Calculated properties

r2SCAN + transition-state theory with a kT/h prefactor predicts that a near-interface Ge dangling bond with two Si and one Ge back-bonds at SiO2 on strain-relaxed Si0.5Ge0.5(001) (0.5 Å into the Si0.5Ge0.5 from interface 2, total charge 0, reaction: Ge-H → bare Ge + H in a nearby bond) (remark: one path at one site in one model; more than one step, with one saddle converged; the same calculation in HSE06 missed its lab check) has a log10 of the ZPE-corrected forward rate constant in s⁻¹ at 125 °C of -14.1 and a log10 of the ZPE-corrected forward rate constant in s⁻¹ at 400 °C of -2.8.
RPBE + transition-state theory with a kT/h prefactor predicts that a regular Hf-O bond near the interface of amorphous HfO2 on monolayer MoS2 (1.6 Å into the amorphous HfO2 from interface 1, total charge 0, reaction: Hf-O + H2 → Hf-H + H-O) (remark: one path at one site in one model; not checked against measurements) has a log10 of the ZPE-corrected forward rate constant in s⁻¹ at 125 °C of 6.8 and a log10 of the ZPE-corrected forward rate constant in s⁻¹ at 400 °C of 9.6.
HISS + transition-state theory with a kT/h prefactor predicts that the •Si≡Si3 defect near the HfSiO4/Si(001) interface (0.6 Å into the Si from interface 1, the upper (001) face of Si against HfSiO4, total charge 0, reaction: Si-H + H2O → Si-OH + H2) (remark: one path at one site in one model; not checked against measurements) has a log10 of the ZPE-corrected forward rate constant in s⁻¹ at 125 °C of -14.8, a log10 of the ZPE-corrected forward rate constant in s⁻¹ at 400 °C of -3.2, a log10 of the ZPE-corrected reverse rate constant in s⁻¹ at 125 °C of -8.1 and a log10 of the ZPE-corrected reverse rate constant in s⁻¹ at 400 °C of 0.7.
HISS + transition-state theory with a kT/h prefactor predicts that a Ga dangling bond (backed by three N) near the interface of SiO2 on the polar faces of Al0.25Ga0.75N (0.6 Å into the Al0.25Ga0.75N from interface 1, the metal face, (0001), of Al0.25Ga0.75N against SiO2, total charge 0, reaction: among the atoms of Ga• + NH3, a step that breaks N-H and forms Ga-H) (remark: one path at one site in one model; a more direct path may be much lower; not checked against measurements) has a log10 of the ZPE-corrected forward rate constant in s⁻¹ at 125 °C of -3.3 and a log10 of the ZPE-corrected forward rate constant in s⁻¹ at 400 °C of 3.6.
HSE06 + transition-state theory with a kT/h prefactor predicts that a near-interface O dangling bond (one Ge back-bond) in the GeO2/Ge(110) system (1.8 Å into the amorphous GeO2 from interface 1, total charge 0, reaction: O-H → bare O + H in a nearby bond) (remark: one path at one site in one model; not checked against measurements) has a log10 of the ZPE-corrected forward rate constant in s⁻¹ at 125 °C of -23.9 and a log10 of the ZPE-corrected forward rate constant in s⁻¹ at 400 °C of -8.6.
HSE06 + transition-state theory with a kT/h prefactor gives a threefold-coordinated Si with two C and one N neighbours and an unpaired dangling bond, near the nitrided SiO2/4H-SiC(11-20) interface (0.6 Å into the 4H-SiC from interface 1, total charge 0, reaction: Si• + H2O → Si-OH + H) (remark: one path at one site in one model; the bonds that change differ from those named; the reactants have a lower arrangement; not checked against measurements) a log10 of the ZPE-corrected forward rate constant in s⁻¹ at 125 °C of 4.8 and a log10 of the ZPE-corrected forward rate constant in s⁻¹ at 400 °C of 8.3.
RPBE + transition-state theory with a kT/h prefactor predicts that an O vacancy close to the SiO2/Si0.25Ge0.75(001) interface, with unstrained Si0.25Ge0.75 (0.1 Å into the Si0.25Ge0.75 from interface 1, total charge 0, reaction: Si-Si + HF → Si-F + H-Si) (remark: one path at one site in one model; an end point may not be fully relaxed; the path dips below its start; not checked against measurements) has a log10 of the ZPE-corrected forward rate constant in s⁻¹ at 125 °C of -6.3 and a log10 of the ZPE-corrected forward rate constant in s⁻¹ at 400 °C of 1.8.
r2SCAN+rVV10 + transition-state theory with a kT/h prefactor gives an O vacancy near the a-Al2O3/monolayer-WSe2 interface (5.8 Å into the amorphous Al2O3 from interface 1, total charge +1, reaction: H in the O vacancy → the vacancy + H on a nearby anion) (remark: one path at one site in one model; not checked against measurements) a log10 of the ZPE-corrected forward rate constant in s⁻¹ at 125 °C of -22.8 and a log10 of the ZPE-corrected forward rate constant in s⁻¹ at 400 °C of -8.0.
r2SCAN + transition-state theory with a kT/h prefactor gives a non-defective Hf-O bond near the HfO2-on-Ge(001) interface (1.8 Å into the amorphous HfO2 from interface 1, the upper (001) face of Ge against HfO2, total charge 0, reaction: among the atoms of Hf-O + H2O, a step that breaks Ge-Ge, O-Hf, O-Hf, Hf-O and O-H and forms Ge-O, Hf-O, Hf-O and O-H) (remark: one path at one site in one model; a more direct path may be much lower; an end point may not be fully relaxed; the path dips below its start; r2SCAN's zero-point terms may not suit the hybrids; not checked against measurements) a log10 of the ZPE-corrected forward rate constant in s⁻¹ at 125 °C of -5.1 and a log10 of the ZPE-corrected forward rate constant in s⁻¹ at 400 °C of 2.5.
HISS + transition-state theory with a kT/h prefactor predicts that an O vacancy near the interface of SiO2 on Si(001) (model 3) (0.9 Å into the Si from interface 1, total charge 0, reaction: Si-Si + H2O → Si-OH + H-Si) (remark: one path at one site in one model; the bonds that change differ from those named; the reactants have a lower arrangement; not checked against measurements) has a log10 of the ZPE-corrected forward rate constant in s⁻¹ at 125 °C of 9.9 and a log10 of the ZPE-corrected forward rate constant in s⁻¹ at 400 °C of 11.4.
RPBE + transition-state theory with a kT/h prefactor predicts that the Si dangling bond with one Ge, one O and one Si neighbour near the interface of HfO2/SiO2 on (001)-oriented Si0.5Ge0.5 strained to Si (0.4 Å into the Si0.5Ge0.5 from interface 4, the lower (001) face of Si0.5Ge0.5 against SiO2, total charge 0, reaction: Si• + H2O → Si-OH + H) (remark: one path at one site in one model; the released atom ends up bonded, not free; more than one step, with one saddle converged; not checked against measurements) has a log10 of the ZPE-corrected forward rate constant in s⁻¹ at 125 °C of 0.2, a log10 of the ZPE-corrected forward rate constant in s⁻¹ at 400 °C of 5.7, a log10 of the ZPE-corrected reverse rate constant in s⁻¹ at 125 °C of -2.3 and a log10 of the ZPE-corrected reverse rate constant in s⁻¹ at 400 °C of 4.1.